First-principles data

We ran rev-vdW-DF2 on the band of the bend of OH bonded to Si (mixed with the Si-O stretch of OH bonded to Si; motion of the slab's own bonds; 2 modes per cell) at the reacting site before the step O-H* + MoCl5 → O-MoCl4* + HCl on hydroxylated (101) face of α-cristobalite SiO2 with 4.9 OH nm⁻² present as single silanols (1.6 nm² cell) (remark: not checked against measurements) and found that its I_IR per cell (E ⊥ surface) is 21 km/mol. We ran PBEsol on the band of the symmetric Sn-H stretch of SnH3 bonded to Si (one mode per cell) at the reacting site after the step SnH4(g) → SnH3* + H* (at two bonded surface atoms (bare Si and bare Si)) on (110)-oriented silicon with hydrogen surface termination outside the reaction site (1.3 nm² cell) (remark: not checked against measurements; the product may have lower forms) and found that its I_IR per cell (E ⊥ surface) is 53 km/mol. When the band of the skeletal bend at CH bonded to two C and Ru (mixed with the antisymmetric Ru-C stretch of CH bonded to two C and Ru; one mode per cell) at the reacting site after the step N-H* + Ru(EtCp)(dmpd) → N-Ru(EtCp)* + Hdmpd (dmpd = 2,4-dimethylpentadienyl) on (0001) face of beta-Si3N4 carrying 6.0 NH2 sites and 6.0 NH sites per nm² (1.5 nm² cell) is calculated with r2SCAN+rVV10 (remark: not checked against measurements; the product may have lower forms), the I_IR per cell (E ⊥ surface) is 0.7 km/mol. We ran PBEsol on the band of the O-H stretch of hydrogen-bonded OH bonded to Ga and In (one mode per cell) at the reacting site after the step O-SiH2(NEt2)* + H2O → O-SiH2(OH)* + HNEt2 (earlier: SiH2(NEt2)2 binds at O-H and loses NEt2 as HNEt2) on amorphous InGaZnO4 with 6.9 OH per nm² (1.2 nm² cell) (remark: not checked against measurements; one small patch, and a learned potential made the glass; the product may have lower forms) and found that its I_IR per cell (E ⊥ surface) is 15 km/mol.